First-principles data

TaWCo9Cu (R3m) by r2SCAN meta-GGA → unit cell dimension a 5.073 angstrom, unit-cell edge length c 18.59 angstrom
Mg-Mn-Au compound MgMnAu2 (#123), (110) face, thickness t = 11.3 Å by mBEEF → average DOS within approximately ±0.2 eV of the Fermi level 0.372 states/eV per atom, near-E_F spin polarization -18.32 %, maximum local spin moment 4.329 Bohr magnetons
Zr3RhCu2Al3 (P31m), neutral Al vacancy, 27-atom cell, from the pure elements by PET-OMAD-S (machine-learned potential) → formation enthalpy 2.78 eV
B11 TiCu by r2SCAN meta-GGA → unit cell dimension a 3.101 angstrom, unit-cell edge length c 5.866 angstrom [experiment: a = 3.107, c = 5.919 Å (γ, B11)]